At the G₀W₀@r²SCAN (with r²SCAN's spin-orbit coupling added) level, Bi1 K1 Se2 [No. 15] shows a theoretical least direct gap by G0W0 with spin-orbit coupling of 1.23 eV and a theoretical excess of the least direct gap over the band gap by G0W0 with spin-orbit coupling of 0.00 eV.
At the G₀W₀@r²SCAN (with r²SCAN's spin-orbit coupling added) level, Hf2 In1 O12 Rb4 Sb1 Zr1 [No. 156] shows a theoretical least direct gap by G0W0 with spin-orbit coupling of 5.36 eV and a theoretical excess of the least direct gap over the band gap by G0W0 with spin-orbit coupling of 0.00 eV.
According to G₀W₀@r²SCAN (with r²SCAN's spin-orbit coupling added), rock-salt MgSe [Fm-3m] has a theoretical least direct gap by G0W0 with spin-orbit coupling of 4.21 eV and a theoretical excess of the least direct gap over the band gap by G0W0 with spin-orbit coupling of 0.79 eV.
According to G₀W₀@r²SCAN (with r²SCAN's spin-orbit coupling added), Ag1 In1 S2 Se2 Sn1 [No. 74] has a theoretical least direct gap by G0W0 with spin-orbit coupling of 1.19 eV and a theoretical excess of the least direct gap over the band gap by G0W0 with spin-orbit coupling of 0.08 eV.
According to G₀W₀@r²SCAN (with r²SCAN's spin-orbit coupling added), As3 Ga1 In2 Te3 Zn3 [No. 25] has a theoretical least direct gap by G0W0 with spin-orbit coupling of 1.18 eV and a theoretical excess of the least direct gap over the band gap by G0W0 with spin-orbit coupling of 0.00 eV.
At the G₀W₀@r²SCAN (with r²SCAN's spin-orbit coupling added) level, Ca3GeSe2S2 [P21] shows a theoretical least direct gap by G0W0 with spin-orbit coupling of 2.09 eV and a theoretical excess of the least direct gap over the band gap by G0W0 with spin-orbit coupling of 0.00 eV.
According to G₀W₀@r²SCAN (with r²SCAN's spin-orbit coupling added), Ca1 Cs2 H5 Na1 [No. 107] has a theoretical least direct gap by G0W0 with spin-orbit coupling of 4.10 eV and a theoretical excess of the least direct gap over the band gap by G0W0 with spin-orbit coupling of 0.00 eV.
According to G₀W₀@r²SCAN (with r²SCAN's spin-orbit coupling added), Ag1 O4 Re1 [No. 88] has a theoretical least direct gap by G0W0 with spin-orbit coupling of 3.90 eV and a theoretical excess of the least direct gap over the band gap by G0W0 with spin-orbit coupling of 0.15 eV.